Calculated properties

The reaction C4H7O2* → C4H7O* + O* at a full inhibitor layer of butanoic acid (bound by nPrCOOH → C4H7O2* + ½ H2; 5.6 per nm²) on clean TiN(100) surface (1.78 nm² cell) was studied in r2SCAN+rVV10, where its C–O separation at the saddle point for the bond that breaks equals 1.87 Å and its lower bound on ν_imag of the transition state equals 304 cm^-1.